Crystal; Symmetry; System; Method; Remark; Result; lab value
monoclinic SrLu2TiO6; P2_1, #4; -; r2SCAN; -; formation energy -3.58 eV per atom; -
hexagonal ordered W0.8Mo0.2C; P-6m2, #187; compare: mixture; PBE against the same mixture; -; energy in PBE above the mixture of its competing phases 1 meV per atom; -
Cr2O3; R-3c; -; PBE; -; "density 5.19 g/cm³; cohesive energy 5.50 eV/atom"; density 5.21 g/cm³ (eskolaite, 298 K), cohesive energy 2680.4 kJ/mol (standard enthalpy of atomisation at 298 K)
RbNaS; P4/nmm; -; r²SCAN+rVV10; -; "density 2.86 g/cm³; energy above competing phases -48 meV/atom; cohesive energy 2.98 eV/atom"; -
trigonal B5PSe2S2; P3m1, #156; -; r²SCAN+rVV10; -; volume 14.3 Å³ per atom; -
monoclinic vanadium dioxide; P2_1/c, #14; transition: Curie; r²SCAN fit to orders; -; "mean-field Curie temperature by the fit to orders 233 K; Curie-Weiss temperature by the fit to orders 233 K; magnon bandwidth by the fit to orders 184 meV; spin-wave stiffness by the fit to orders 252 meV Å²"; Curie-Weiss temperature -720 K
Bi2AcO4Cl; P4/mmm; -; r²SCAN+rVV10; -; "shear modulus 29 GPa; Young's modulus 78 GPa"; -
orthorhombic potassium tritelluride; Imma, #74; -; r²SCAN+rVV10; the crystal is unstable; energy given off on taking up O2 4.42 eV per molecule; -
rhombohedral Cu4TiTe4; R3m, #160; -; r2SCAN; -; "density 6.38 g/cm³; energy above competing phases -7 meV/atom; cohesive energy 3.61 eV/atom"; -
tetragonal LiBaTaSe4; I-4, #82; -; r²SCANh; -; calculated band gap 2.41 eV; -
YMg3; R-3m; -; PBE; -; bulk modulus 40 GPa; -
orthorhombic CsMnSbSe3; Cmc2_1, #36; -; r²SCAN+rVV10; -; "largest atomic moment 4.20 μB; magnetisation 0.00 T; lead of parallel spins over the best other order -51 meV per magnetic atom"; -